First-principles data

## Ru1 Se1 Te1 [P213]
HSE06 results
length of lattice vector a: 6.171 Å
mass density: 8.697 g cm⁻³
average nearest-neighbour interatomic distance: 2.554 Å
shortest interatomic distance: 2.531 Å

## Ag1 Li1 O4 Sr2 [P4/mmm], V_Li[0], 32-atom cell, μi = μi(pure element)
PET-OMat-S+D3(BJ) (machine-learned potential) results
formation energy E_f: 3.73 eV